Computed values

Calculations on Li3Y3ZrTe8 [R-3m, rhombohedral] with r2SCAN+rVV10 yield a mean Li Bader volume of 4.2 Å3, a mean Y Bader volume of 16.2 Å3, a mean Zr Bader volume of 15.3 Å3 and a mean Te Bader volume of 45.8 Å3.
Calculations on erythrosiderite (K2FeCl5·H2O) with r2SCAN+U yield a mean K Bader volume of 21.8 Å3, a mean Fe Bader volume of 8.8 Å3, a mean O Bader volume of 17.0 Å3, a mean H Bader volume of 2.0 Å3 and a mean Cl Bader volume of 32.3 Å3.
With r2SCAN+rVV10, we obtain for C16H14K2N6O5 [C2, monoclinic] a mean K Bader volume of 20.1 Å3, a mean C Bader volume of 9.5 Å3, a mean O Bader volume of 18.2 Å3, a mean N Bader volume of 12.8 Å3 and a mean H Bader volume of 5.7 Å3.
Calculations on CaRu2Ge2 [Fddd, orthorhombic] with DFT (r2SCAN) yield a mean Ca Bader volume of 14.6 Å3, a mean Ru Bader volume of 22.1 Å3 and a mean Ge Bader volume of 19.2 Å3.
Calculations on Hf2CuB2 [Cmmm, orthorhombic] with DFT (r2SCAN) yield a mean Hf Bader volume of 12.9 Å3, a mean Cu Bader volume of 16.6 Å3 and a mean B Bader volume of 10.4 Å3.
With r2SCAN+rVV10, we obtain for C5H3ClCuNS [P21/c] a mean Cu Bader volume of 13.4 Å3, a mean C Bader volume of 9.8 Å3, a mean N Bader volume of 12.7 Å3, a mean H Bader volume of 5.6 Å3, a mean S Bader volume of 21.3 Å3 and a mean Cl Bader volume of 28.6 Å3.
With r2SCAN+U, we obtain for MgZnMnF6 [P-31c] a mean Mg Bader volume of 4.4 Å3, a mean Zn Bader volume of 8.5 Å3, a mean Mn Bader volume of 10.2 Å3 and a mean F Bader volume of 13.7 Å3.
Calculations on RhCu3Al6 [P3m1, trigonal] with DFT (r2SCAN) yield a mean Rh Bader volume of 31.2 Å3, a mean Cu Bader volume of 21.5 Å3 and a mean Al Bader volume of 8.7 Å3.
Calculations on Ag4CdGe2S7 [Cc] with DFT (r2SCAN) yield a mean Ag Bader volume of 21.9 Å3, a mean Cd Bader volume of 20.4 Å3, a mean Ge Bader volume of 13.2 Å3 and a mean S Bader volume of 26.1 Å3.
With r2SCAN+rVV10, we obtain for Tl2ZnGeCl6 [R-3, rhombohedral] a mean Tl Bader volume of 30.8 Å3, a mean Zn Bader volume of 10.2 Å3, a mean Ge Bader volume of 15.2 Å3 and a mean Cl Bader volume of 27.4 Å3.
With DFT (r2SCAN), we obtain for ScNi3CuB [P6/mmm, hexagonal] a mean Sc Bader volume of 10.9 Å3, a mean Ni Bader volume of 12.7 Å3, a mean Cu Bader volume of 13.6 Å3 and a mean B Bader volume of 7.5 Å3.
Calculations on Sr5Pd2Ag2 [Cmce, orthorhombic] with DFT (r2SCAN) yield a mean Sr Bader volume of 22.4 Å3, a mean Pd Bader volume of 38.7 Å3 and a mean Ag Bader volume of 45.8 Å3.
With r2SCAN+U+rVV10, we obtain for Na6MnI2Br6 [Fm-3m, cubic] a mean Na Bader volume of 9.8 Å3, a mean Mn Bader volume of 12.7 Å3, a mean I Bader volume of 51.0 Å3 and a mean Br Bader volume of 42.4 Å3.
With DFT (r2SCAN), we obtain for Sc4Ru2CuGa [R-3m] a mean Sc Bader volume of 10.7 Å3, a mean Ru Bader volume of 26.2 Å3, a mean Cu Bader volume of 19.1 Å3 and a mean Ga Bader volume of 21.4 Å3.
Calculations on nickel aluminum oxide (NiAl2O4) [Cm, monoclinic] with r2SCAN+U yield a mean Ni Bader volume of 8.5 Å3, a mean Al Bader volume of 3.4 Å3 and a mean O Bader volume of 12.5 Å3.
Calculations on YRhAl11 [C2/m, monoclinic] with DFT (r2SCAN) yield a mean Y Bader volume of 16.6 Å3, a mean Rh Bader volume of 32.5 Å3 and a mean Al Bader volume of 15.2 Å3.
Calculations on YPt9Al2 [P4/mmm, tetragonal] with DFT (r2SCAN) yield a mean Y Bader volume of 12.0 Å3, a mean Pt Bader volume of 18.2 Å3 and a mean Al Bader volume of 5.3 Å3.
Calculations on KIr(HF2)F4 [P1] with DFT (r2SCAN) yield a mean K Bader volume of 20.0 Å3, a mean Ir Bader volume of 12.2 Å3, a mean H Bader volume of 0.8 Å3 and a mean F Bader volume of 14.9 Å3.
With r2SCAN+U, we obtain for Cu3Ti2Nb2O12 [C2/m, monoclinic] a mean Cu Bader volume of 9.3 Å3, a mean Ti Bader volume of 6.9 Å3, a mean Nb Bader volume of 8.8 Å3 and a mean O Bader volume of 12.1 Å3.
Calculations on Sr2Au3Zn5 [Ibam, orthorhombic] with DFT (r2SCAN) yield a mean Sr Bader volume of 19.0 Å3, a mean Au Bader volume of 28.1 Å3 and a mean Zn Bader volume of 17.3 Å3.
With DFT (r2SCAN), we obtain for MgAuZn [P63/mmc, hexagonal] a mean Mg Bader volume of 6.0 Å3, a mean Au Bader volume of 29.1 Å3 and a mean Zn Bader volume of 15.8 Å3.
Calculations on Ni3IrTe8 [C2/m, monoclinic] with r2SCAN+rVV10 yield a mean Ni Bader volume of 12.7 Å3, a mean Ir Bader volume of 19.9 Å3 and a mean Te Bader volume of 27.6 Å3.
Calculations on LaVNiP2 [I-4m2, tetragonal] with DFT (r2SCAN) yield a mean La Bader volume of 21.8 Å3, a mean V Bader volume of 10.4 Å3, a mean Ni Bader volume of 12.8 Å3 and a mean P Bader volume of 21.0 Å3.
With DFT (r2SCAN), we obtain for caesium perbromate (CsBrO4) [I41/amd, tetragonal] a mean Cs Bader volume of 35.8 Å3, a mean Br Bader volume of 9.9 Å3 and a mean O Bader volume of 18.6 Å3.